With DFT-r2SCAN, we obtain for orthorhombic Fe6 Ga6 Mn1 (#71) a net magnetic moment μ of 1.31 μB per atom.
Calculations on Cs2InH5 (P4/mmm) with r2SCAN+rVV10 yield a net magnetic moment μ of 0.00 μB per atom.
In experiments on Y6Fe23 (Fm-3m), the saturation moment per atom is 1.3 μB. With DFT-r2SCAN, we obtain for Th6Mn23-type Y6Fe23 a net magnetic moment μ of 1.88 μB per atom.
Calculations on orthorhombic Bi4 Ca3 (#63) with DFT-r2SCAN yield a net magnetic moment μ of 0.00 μB per atom.